First-principles data

compound	method	remark	formation energy w.r.t. Mo(s) + CH4(g) + NH3(g) + H2(g) [eV]
Mo(N(CH3)2) on the Si-terminated Mo3Si(110) surface	optB88-vdW//rev-vdW-DF2	the same calculation in rev-vdW-DF2 missed its lab check	1.64